Computed values

Calculations on Y6C2Te3S (C2/m) with DFT (r2SCAN) yield a colour parameter L* of 66, an a* coordinate in CIELAB color space of -3, a colour coordinate b* of 8 and a chroma C* of 9.
With DFT (r2SCAN), we obtain for ThHg2Cd (Fm-3m) a colour parameter L* of 79, an a* coordinate in CIELAB color space of 1, a colour coordinate b* of 4 and a chroma C* of 4.
With DFT (r2SCAN), we obtain for Ni20Zn3B6 (Fm-3m) a colour parameter L* of 81, an a* coordinate in CIELAB color space of 0.00, a colour coordinate b* of 13 and a chroma C* of 13.
Calculations on HfZrRhCu (F-43m) with DFT (r2SCAN) yield a colour parameter L* of 75, an a* coordinate in CIELAB color space of -2, a colour coordinate b* of 24 and a chroma C* of 24.
With DFT (r2SCAN), we obtain for Sc6IrPd5 (Cmmm) a colour parameter L* of 71, an a* coordinate in CIELAB color space of 5, a colour coordinate b* of 22 and a chroma C* of 22.
Calculations on TiVCu (P4/nmm) with DFT (r2SCAN) yield a colour parameter L* of 80, an a* coordinate in CIELAB color space of -1, a colour coordinate b* of 2 and a chroma C* of 2.
Calculations on SrRuRhP2 (I-4m2) with DFT (r2SCAN) yield a colour parameter L* of 71, an a* coordinate in CIELAB color space of 1, a colour coordinate b* of 4 and a chroma C* of 4.
With DFT (r2SCAN), we obtain for Rh7Ge (Fm-3m) a colour parameter L* of 89, an a* coordinate in CIELAB color space of -1, a colour coordinate b* of 5 and a chroma C* of 5.
With DFT (r2SCAN), we obtain for BaPt3 (R-3m) a colour parameter L* of 79, an a* coordinate in CIELAB color space of -1, a colour coordinate b* of 5 and a chroma C* of 5.
With DFT (r2SCAN), we obtain for Mg2Pt2Al (Immm) a colour parameter L* of 76, an a* coordinate in CIELAB color space of 4, a colour coordinate b* of 2 and a chroma C* of 4.
With DFT (r2SCAN), we obtain for SrLaCuSi3 (Fmmm) a colour parameter L* of 72, an a* coordinate in CIELAB color space of 0.00, a colour coordinate b* of 2 and a chroma C* of 2.
With r2SCAN+rVV10, we obtain for La4AsTe3 (Cmmm) a colour parameter L* of 51, an a* coordinate in CIELAB color space of -7, a colour coordinate b* of -6 and a chroma C* of 9.
With DFT (r2SCAN), we obtain for Pt2AuIn (I4/mmm) a colour parameter L* of 79, an a* coordinate in CIELAB color space of -2, a colour coordinate b* of 6 and a chroma C* of 7.
Calculations on Y3Ni4Ge4 (Immm) with DFT (r2SCAN) yield a colour parameter L* of 74, an a* coordinate in CIELAB color space of 3, a colour coordinate b* of 16 and a chroma C* of 16.
With DFT (r2SCAN), we obtain for Zr2RuAg (P4/mmm) a colour parameter L* of 76, an a* coordinate in CIELAB color space of 2, a colour coordinate b* of 6 and a chroma C* of 6.
Calculations on ScFe6Ge6 (P6/mmm) with DFT (r2SCAN) yield a colour parameter L* of 77, an a* coordinate in CIELAB color space of -1, a colour coordinate b* of 6 and a chroma C* of 6.